Simulation summary

Formula	System	Theory	Remark	Result
thermal ALD of CuAl2 on Al-terminated θ-CuAl2(001) from Cu(hfac)(cod), then Al(CH3)2Cl, then H2	doses: 10 Pa for 2 s then 100 Pa for 10 s then 100 Pa for 10 s, with 5 s purges, cod: 1,5-cyclooctadiene, hfac: hexafluoroacetylacetonate	a mean-field microkinetic model on RPBE//rev-vdW-DF2 (worse than guessing on published processes)	this model missed its lab check; the precursor already loosens a ligand as it lands; the model has no sink for the precursor's carbon, so any that stays limits growth; saturation is unsure, as dense layers rebuild the surface; no growth of CuAl2, with solid C favoured; that may be false, as this functional puts deposition too far uphill	net Al growth per cycle (100 °C) 0.00 atoms/nm²; net Cu growth per cycle (100 °C) 0.00 atoms/nm²; net Al growth per cycle (200 °C) -0.0079 atoms/nm²; net Cu growth per cycle (200 °C) 0.00 atoms/nm²
thermally activated (plasma-free) ALD of Ni2Al3 on Ni2Al3(10-11) with Al termination, exposures in the order Ni(CO)4, AlCl3, H2	doses: 10 Pa for 2 s then 100 Pa for 10 s then 100 Pa for 10 s, with 5 s purges	a mean-field microkinetic model on RPBE//rev-vdW-DF2 (worse than guessing on published processes)	this model missed its lab check; growth from the precursor alone may be false; the model has no sink for the precursor's carbon, so any that stays limits growth; self-limited growth, off the film's composition; not yet steady	net Al growth per cycle (300 °C) 0.00 atoms/nm²; net Ni growth per cycle (300 °C) 0.21 atoms/nm²